DFT results

Task: estimate the r2SCAN-D4//PBE0-D3(BJ) result for the gas-phase reaction CH3C(CH2)OH → CH3CCH + H2O (remark: not checked against measurements).
Answer: heat of reaction, ΔH, at 298 K 137.2 kJ/mol

Task: estimate the PBE0-D3(BJ) result for the gas-phase reaction Cr(iPr-amd)3 + H2O → Cr(OH)(iPr-amd)2 + HiPr-amd (iPr-amd: N,N'-diisopropylacetamidinato) (remark: not checked against measurements).
Answer: ΔrH(298 K) 56.3 kJ/mol and ΔS of reaction at T = 298 K and p = 1 bar 101 J/(mol K)